Calculated properties

Within r²SCAN, Rh₄Sb₃Sr₂ (space group Cmce, #64) is found to have an abs. cross section per particle volume (small sphere in water, 400–700 nm) of 23 μm²/μm³ and an abs. cross section per particle volume (small sphere in water, 700–1350 nm) of 7.0 μm²/μm³.
Within r²SCAN, AuBaPdSn₂ (space group P4/nmm, #129) is found to have an electric field gradient V_zz at Ba of 1.74 ×10²¹ V/m², an EFG asymmetry (Ba) of 0.00, a size of the Ba NMR quadrupolar coupling C_Q of 9.92 MHz, a highest Ba NQR frequency of 4.96 MHz, an electric field gradient V_zz at Pd of -0.66 ×10²¹ V/m² and an EFG asymmetry (Pd) of 0.00.
Within r²SCAN, MgIn (space group Pmma) is found to have a density of states at the Fermi level of 0.32 per eV per atom.
Ga₂GeSc₅ (space group I4/mcm, #140) was studied in r²SCAN, where its average Bader volume per Sc atom equals 13.7 Å³, its average Bader volume per Ga atom equals 28.7 Å³ and its average Bader volume per Ge atom equals 35.6 Å³.